DFT results

## (0001)-oriented Gd6CrO12 surface in R-3, no. 148, on: anion
DFT (r2SCAN) results
ΔE_H* (anion site): -2.08 eV

## Na11Nb4O16 in C2/m, (110) surface
DFT (r2SCAN) results
ΔE_H* (anion site): -2.63 eV

## (100)-oriented PuV2O7 surface in Pa-3, no. 205, on: anion
DFT (r2SCAN) results
ΔE_H* (anion site): -0.82 eV